DFT results

At the DFT-PBE level, YAl2N3 (Cm) shows a mass density of 3.985 g/cc, a mean nearest-neighbour distance of 1.956 Å, a lattice parameter a of 12.05 Å, a lattice constant b of 3.335 Å, a cell length c of 7.858 Å and a cell angle beta (conventional cell) of 102.6 °. According to DFT-PBEsol, HgSn₄S₅ (I4/mmm, no. 139) has a mass density of 6.050 g/cc, a mean nearest-neighbour distance of 2.795 Å, a lattice parameter a of 3.992 Å, a cell length c of 28.80 Å and an average distance from the Hg site to its 6 nearest neighbors of 2.868 Å. At the DFT-PBEsol level, KInH2O2 (Pm) shows a mass density of 4.153 g/cc, a mean nearest-neighbour distance of 1.467 Å, a lattice parameter a of 2.904 Å, a lattice constant b of 4.997 Å, a cell length c of 5.180 Å and a cell angle beta (conventional cell) of 91.70 °. According to PBE+D3(BJ), Sn₃Se₄Te₂ (P3̄m1, no. 164) has a mass density of 6.339 g/cc, a mean nearest-neighbour distance of 2.809 Å, a lattice parameter a of 3.906 Å, a cell length c of 18.38 Å and an average distance from the Sn site to its 6 nearest neighbors of 2.810 Å. According to DFT (LDA), BaSrTi₂O₆ (Fm3̄m, no. 225) (-1.2% biaxial strain in the (110) plane) has a mass density of 5.902 g/cc, a mean nearest-neighbour distance of 2.097 Å, a smallest first-neighbour distance of titanium of 1.929 Å, a maximum first-shell bond length around titanium of 1.949 Å and a lattice strain Δd/d0 of the (110) planes of 0.769 %. According to DFT-PBEsol, WMoO6 (P4/mmm) (P4/mmm order with 67% unlike pairs) has a mass density of 5.696 g/cc and a mean nearest-neighbour distance of 1.895 Å. At the DFT-PBE level, L12 MnZn₃ (remark: not the ground state) shows a mass density of 7.534 g/cc, a mean nearest-neighbour distance of 2.695 Å, a lattice parameter a of 3.811 Å and an average distance from the Mn site to its 12 nearest neighbors of 2.695 Å. In experiments on it, a = 3.86 Å (α, L1_2, below 320 C). According to DFT-PBEsol, SiSn (Ama2, no. 40) has a mass density of 4.533 g/cc, a mean nearest-neighbour distance of 2.488 Å, a lattice parameter a of 4.216 Å, a lattice constant b of 11.99 Å, a cell length c of 8.508 Å and an average distance from the Sn site to its 4 nearest neighbors of 2.667 Å. According to DFT-PBEsol, cubic antiperovskite Ca₃SbN (-2% uniaxial strain along [110]) has a mass density of 3.890 g/cc, a mean nearest-neighbour distance of 2.576 Å, a smallest first-neighbour distance of nitrogen of 2.382 Å, a maximum first-shell bond length around nitrogen of 2.409 Å and a ⟨ε⊥⟩ of 0.349 %. At the PBE+D3(BJ) level, ReSSe (R3m, no. 160) shows a mass density of 9.196 g/cc, a mean nearest-neighbour distance of 2.437 Å, a lattice parameter a of 3.132 Å, a cell length c of 18.96 Å and an average distance from the Re site to its 6 nearest neighbors of 2.474 Å. At the DFT (LDA) level, HfWO₄ (I4̄m2, no. 119) shows a mass density of 9.820 g/cc, a mean nearest-neighbour distance of 2.000 Å, a lattice parameter a of 3.987 Å, a cell length c of 9.072 Å and an average distance from the W site to its 6 nearest neighbors of 2.015 Å. At the DFT (LDA) level, WN (P6₃/mmc, no. 194) shows a mass density of 16.83 g/cc, a mean nearest-neighbour distance of 2.161 Å, a lattice parameter a of 2.809 Å, a cell length c of 5.711 Å and a shortest W nearest-neighbor distance of 2.161 Å. Experimentally, WN (hexagonal, P-6m2) has a density of 15940 kg/m³, or 15.94 g/cm³.